First-principles data

At the PBEsol+DMFT level, the niobium cobalt nickel silicide Nb₂Co₃NiSi₄ in P-4m2, #115 shows a long-time d-shell moment in the paramagnet (maximum over sites) of 0.291 μ_B, a largest instantaneous d-electron local moment of 1.737 μ_B and a quasiparticle mass enhancement of 1.321.